First-principles data

silica (P6322), -2.4% uniaxial strain along [11-20], other dimensions held / r2SCAN / median photon energy hν for optical transitions 14.32 eV
WN (Pnma) / r2SCAN / theoretical density 16.16 g/cc / mean nearest-neighbor separation 2.177 angstrom / unit-cell parameter a 5.708 angstrom / unit-cell parameter b 2.852 angstrom / unit-cell edge length c 4.996 angstrom / mean bond length between the N site and its 8 nearest neighbours 2.357 angstrom [measured: WN (phase not stated): density = 15940 kg/m³]